Calculated properties

Within MACE-MPA-0 (machine-learned potential), Li2SrSiTe4 (I-42m, tetragonal) (ε_biax = +1.6% in the (001) plane) is found to have an atomic volume of 30 A^3/atom.
Ga2In4P3As3 (P3m1, trigonal) (at 1 gigapascals) was studied in DFT-r2SCAN, where its atomic volume equals 25 A^3/atom.